We ran r²SCAN+rVV10 on the reaction Si-O + HCl → Si-Cl + H-O of one molecule with one Si-O bond in glassy Zn<sub>2</sub>SiO<sub>4</sub> (at one 1.63 Å bond picked as typical, with the attacked Si bonded to 4 O, and the leaving O to 1 Si and 2 Zn at angles of 122° and 129° to the bond) (remark: this method missed its lab check on reaction energies; a learned potential made the glass; other bonds change too; the search is unsure in glasses with a metal; the molecule falls apart with no barrier) and found that its reaction energy (from the free gas and the empty glass, negative if favourable) is 1.50 eV.

We ran optB88-vdW//rev-vdW-DF2 on the elementary step CH<sub>3</sub>CCHC* + * → CH<sub>2</sub>CCHC* + H* on Ni<sub>2</sub>Al<sub>3</sub>(10-11) with Al termination (remark: not checked against measurements) and found that its reaction energy (each species adsorbed separately) is 0.17 eV.

We ran RPBE//rev-vdW-DF2 on the elementary step SiBrI<sub>3</sub>* → SiI<sub>3</sub>* + Br* on the Si-terminated ZrSi<sub>2</sub>(021) surface, axes c < a < b (remark: not checked against measurements; an adsorbed state has a lower form, perhaps behind a barrier) and found that its reaction energy (each species adsorbed separately) is -1.57 eV.

We ran rev-vdW-DF2 on the reaction Si<sub>2</sub>H<sub>6</sub>* + Br* → SiH<sub>3</sub>SiH<sub>2</sub>* + HBr* on Si-terminated NbSi<sub>2</sub>(10-12) precovered with 6.5 Br per nm² (1.53 nm² cell) (remark: not checked against measurements; the surface itself rearranges; an adsorbed state may be short-lived; the layer rearranges into a higher form than its reference, and a lower one may exist) and found that its reaction energy (each species adsorbed separately) is 0.21 eV.